First-principles data

formula & symmetry & functional & result \\
\hline
tetragonal AuCuRb2Br6 & I4/mmm, tetragonal & PBEsol & E_f -1.02 eV/atom \\
rhombohedral MoTa4 & R-3m, rhombohedral & WC & mean density of states in a window of roughly ±0.2 eV centred on EF 1.101 states/eV per atom \\